1. soda niter (NaNO₃), -3% (0001) biaxial strain, out-of-plane dimension fixed: PBE+D3 calculated min. direct gap 3.176 eV
2. KH (Fm3̄m): LDA calculated min. direct gap 3.063 eV